DFT results

Formula & System & Method & Remark & Result \\
\hline
bare (111) face of copper & reaction [C4H9S]* + Hf(NMe2)4 → NMe2* + [C4H9S]Hf(NMe2)3* (Hf(NMe2)4 = tetrakis(dimethylamido)hafnium) at a full inhibitor layer of diethyl sulfide (bound by Et2S → C4H9S* + ½ H2; 2.7 per nm²), 1.48 nm² cell & rev-vdW-DF2//r²SCAN+rVV10 & not checked against measurements & ΔE$_{TS}$ (vs. separated reactants) 1.42 eV; reaction barrier from the adsorbed state 2.06 eV; reaction energy to the adsorbed products, relative to the separated reactants 0.93 eV \\
amorphous SiO$_2$ surface with an OH density of 4.1 nm⁻² & reaction O-H* + Hf(NO3)4 → O-Hf(NO3)3* + HNO3 at a full inhibitor layer of acetic acid (bound by AcOH + OH* → C2H3O2* + H2O; 3.4 per nm²), 1.45 nm² cell & HSE06-D3(BJ)//r²SCAN+rVV10 & not checked against measurements; one patch of a glass that a learned potential made; the slab has a lower form & ΔE$_{TS}$ (vs. separated reactants) 0.49 eV; reaction barrier from the adsorbed state 1.81 eV; transition-state energy difference between the inhibited and uninhibited surfaces (inhibited − uninhibited, each at its best site) 0.84 eV; reaction energy to the adsorbed products, relative to the separated reactants 0.47 eV; overall energy change of reaction from isolated reactants to isolated products 0.17 eV \\
amorphous Al2O3 with 7.2 OH per nm² & reaction [C6H6N]* + GaMe3 → Me* + [C6H6N]GaMe2 (GaMe3 = trimethylgallium) at a full inhibitor layer of aniline (bound by aniline + OH* → C6H6N* + H2O; 4.5 per nm²), less one molecule per cell,, 1.11 nm² cell & r²SCAN+rVV10 & not checked against measurements; an unconfirmed saddle; one patch of a glass that a learned potential made; the slab has a lower form & ΔE$_{TS}$ (vs. separated reactants) 0.34 eV; reaction barrier from the adsorbed state 1.28 eV \\
amorphous Si$_3$N$_4$ with surface densities of 4.3 NH$_2$ and 4.3 NH per nm² & reaction N-H* + HfCp(NMe2)3 → N-Hf(C5H5)(NMe2)2* + HNMe2 (HfCp(NMe2)3 = (cyclopentadienyl)tris(dimethylamido)hafnium) at a full inhibitor layer of butanoic acid (bound by nPrCOOH + NH2* → C4H7O2* + NH3; 4.3 per nm²), 1.16 nm² cell & optB88-vdW//r²SCAN+rVV10 & not checked against measurements; from a constrained structure, not a true saddle; its edge-sharing tetrahedra may be unusually reactive; one patch of a glass that a learned potential made; the slab has a lower form & ΔE$_{TS}$ (vs. separated reactants) 4.74 eV; reaction barrier from the adsorbed state 5.91 eV; transition-state energy difference between the inhibited and uninhibited surfaces (inhibited − uninhibited, each at its best site) 5.36 eV \\
bare (0001) face of ruthenium & reaction [C2H3O2]* + HfCl4 → Cl* + [C2H3O2]HfCl3* at a full inhibitor layer of acetic acid (bound by AcOH → C2H3O2* + ½ H2; 7.6 per nm²), less one molecule per cell,, 1.57 nm² cell & r²SCAN+rVV10 & not checked against measurements; a higher saddle may lie on the way & ΔE$_{TS}$ (vs. separated reactants) -0.67 eV; reaction barrier from the adsorbed state 0.65 eV \\
phosphosilicate glass (PSG) with P:Si = 1:8 (Si$_{32}$P$_4$O$_{74}$ model) & reaction Si-O + NH3 → Si-NH2 + H-O of one molecule with one Si-O bond, lowest found in a search over such bonds & PBE0-D3(BJ) on r²SCAN+rVV10 geometries & barely checked against measurements; the glass is a bond-switching model; probably about 0.2 eV too low, to judge by coupled cluster on molecules; a higher saddle may lie on the way & TS energy (relative to the isolated molecule and bare glass) 0.35 eV \\
organosilicate glass (SiCOH) with one methyl group to each Si (modelled as Si22C22O33H66) & reaction Si-CH3 + HF → Si-F + CH4 of one molecule with one Si-CH3 bond, at one 1.86 Å bond picked for a low transition state, with the attacked Si bonded to 2 O and 2 C, and the leaving C to 3 H and 1 Si at angles of 110°, 111° and 112° to the bond & r²SCAN on r²SCAN+rVV10 geometries & barely checked against measurements; the glass is a bond-switching model; probably about 0.2 eV too low, to judge by coupled cluster on molecules & TS energy (relative to the isolated molecule and bare glass) 1.35 eV; reaction barrier measured from the molecule's most stable state beside the bond 1.75 eV \\
amorphous TiO$_2$ surface with an OH density of 4.1 nm⁻² & reaction O-[C4H12NSi]* + MoCl5 → O-MoCl4* + [C4H12NSi]Cl* at a full inhibitor layer of bis(dimethylamino)dimethylsilane (bound by SiMe2(NMe2)2 + H* → SiC4H12N* + C2H7N; 2.0 per nm²), less one molecule per cell,, 1.46 nm² cell & HSE06-D3(BJ)//r²SCAN+rVV10 & not checked against measurements; an unconfirmed saddle; one patch of a glass that a learned potential made & ΔE$_{TS}$ (vs. separated reactants) -0.14 eV; reaction barrier from the adsorbed state 1.50 eV \\
amorphous phase of Ta$_2$O$_5$ & reaction Ta-O + H2 → Ta-H + H-O of one molecule with one Ta-O bond, at one 2.02 Å bond picked as typical, with the attacked Ta bonded to 6 O, and the leaving O to 2 Ta at an angle of 167° to the bond & r²SCAN on r²SCAN+rVV10 geometries & barely checked against measurements; a learned potential made the glass; probably about 0.2 eV too low, to judge by coupled cluster on molecules; the search is unsure in glasses with a metal; reducing the cations instead may be far more favourable; the attacked bond doesn't fully break; a higher saddle may lie on the way & TS energy (relative to the isolated molecule and bare glass) 2.46 eV; reaction barrier measured from the molecule's most stable state beside the bond 2.39 eV \\
bare W(110) & reaction [C4H9N]H* + HfCl4 → [C4H9N]HfCl3* + HCl at a full inhibitor layer of butylamine (bound by BuNH2 → C4H10N* + ½ H2; 6.1 per nm²), 1.48 nm² cell & r²SCAN+rVV10 & not checked against measurements; from a constrained structure, not a true saddle & ΔE$_{TS}$ (vs. separated reactants) 3.92 eV; reaction barrier from the adsorbed state 4.26 eV \\
amorphous HfO$_2$ surface with an OH density of 6.7 nm⁻² & reaction O-H* + HfCp(NMe2)3 → O-Hf(C5H5)(NMe2)2* + HNMe2 (HfCp(NMe2)3 = (cyclopentadienyl)tris(dimethylamido)hafnium) at a full inhibitor layer of butyl(dimethylamino)dimethylsilane (bound by SiMe2(nBu)(NMe2) + H* → SiC6H15* + C2H7N; 2.5 per nm²), less one molecule per cell,, 1.19 nm² cell & optB88-vdW//r²SCAN+rVV10 & not checked against measurements; one patch of a glass that a learned potential made & ΔE$_{TS}$ (vs. separated reactants) -0.17 eV; reaction barrier from the adsorbed state 1.06 eV; transition-state energy difference between the inhibited and uninhibited surfaces (inhibited − uninhibited, each at its best site) 1.56 eV; reaction energy to the adsorbed products, relative to the separated reactants -0.97 eV; overall energy change of reaction from isolated reactants to isolated products -1.04 eV \\
bare (100) face of TiN & reaction Ru(tmm)(CO)3 → Ru(tmm)(CO)2* + CO* (Ru(tmm)(CO)3 = tricarbonyl(trimethylenemethane)ruthenium) at a full inhibitor layer of acetylacetone (enol) (bound by Hacac → C5H7O2* + ½ H2; 3.4 per nm²), 1.78 nm² cell & optB88-vdW//r²SCAN+rVV10 & not checked against measurements; from a constrained structure, not a true saddle & ΔE$_{TS}$ (vs. separated reactants) 2.80 eV; transition-state energy difference between the inhibited and uninhibited surfaces (inhibited − uninhibited, each at its best site) 3.38 eV \\
hydroxylated monoclinic ZrO2(-111), with 4.5 bridging OH per nm² & reaction O-H* + Ru(tmm)(CO)3 → O-Ru(CO)3(tmm·H)* (Ru(tmm)(CO)3 = tricarbonyl(trimethylenemethane)ruthenium) at a full inhibitor layer of bis(dimethylamino)dimethylsilane (bound by SiMe2(NMe2)2 + H* → SiC4H12N* + C2H7N; 2.3 per nm²), less one molecule per cell,, 1.33 nm² cell & rev-vdW-DF2//r²SCAN+rVV10 & not checked against measurements & ΔE$_{TS}$ (vs. separated reactants) 0.49 eV; reaction barrier from the adsorbed state 1.28 eV; transition-state energy difference between the inhibited and uninhibited surfaces (inhibited − uninhibited, each at its best site) 0.10 eV; reaction energy to the adsorbed products, relative to the separated reactants -0.09 eV \\
borosilicate glass with four B to 15 Si (modelled as Si30B8O72) & reaction Si-O + HF → Si-F + H-O of one molecule with one Si-O bond, lowest found in a search over such bonds & r²SCAN+rVV10 & barely checked against measurements; the glass is a bond-switching model; probably about 0.2 eV too low, to judge by coupled cluster on molecules & TS energy (relative to the isolated molecule and bare glass) 0.54 eV \\
organosilicate glass (SiCOH) with CH3/Si = 2/3 (Si$_{27}$C$_{18}$O$_{45}$H$_{54}$ model) & reaction Si-CH3 + HF → Si-F + CH4 of one molecule with one Si-CH3 bond, at one 1.84 Å bond picked for a low product, with the attacked Si bonded to 3 O and 1 C, and the leaving C to 3 H and 1 Si at angles of 107°, 112° and 113° to the bond & r²SCAN on r²SCAN+rVV10 geometries & barely checked against measurements; the glass is a bond-switching model; probably about 0.2 eV too low, to judge by coupled cluster on molecules & TS energy (relative to the isolated molecule and bare glass) 1.51 eV; reaction barrier measured from the molecule's most stable state beside the bond 1.68 eV \\
a-SiCN:H (39 at.% H, Si$_{36}$N$_{22}$C$_{28}$H$_{54}$) & reaction Si-CH3 + H2O → Si-OH + CH4 of one molecule with one Si-CH3 bond, mean over 3 typical bonds & PBE0-D3(BJ) on r²SCAN+rVV10 geometries & barely checked against measurements; the glass is a bond-switching model; probably about 0.2 eV too low, to judge by coupled cluster on molecules & TS energy (relative to the isolated molecule and bare glass) 1.97 eV; reaction barrier measured from the molecule's most stable state beside the bond 2.47 eV \\
amorphous In2O3 & reaction In-O + H2O → In-OH + H-O of one molecule with one In-O bond, lowest found in a search over such bonds & r²SCAN on r²SCAN+rVV10 geometries & barely checked against measurements; a learned potential made the glass; probably about 0.2 eV too low, to judge by coupled cluster on molecules; the search is unsure in glasses with a metal; the molecule may have easier ways to react; the attacked bond doesn't fully break & TS energy (relative to the isolated molecule and bare glass) 0.33 eV \\
bare (0001) face of cobalt & reaction Ru(tmm)(CO)3 → C7H5O3Ru* + H* (by C-H scission; Ru(tmm)(CO)3 = tricarbonyl(trimethylenemethane)ruthenium) at a full inhibitor layer of acetic acid (bound by AcOH → C2H3O2* + ½ H2; 6.8 per nm²), less one molecule per cell,, 1.47 nm² cell & optB88-vdW//r²SCAN+rVV10 & not checked against measurements; an unconfirmed saddle; the inhibitors move aside, over an unknown barrier; the top may be a constrained point on the way into the layer & ΔE$_{TS}$ (vs. separated reactants) 1.00 eV; reaction barrier from the adsorbed state 1.86 eV; transition-state energy difference between the inhibited and uninhibited surfaces (inhibited − uninhibited, each at its best site) 2.96 eV \\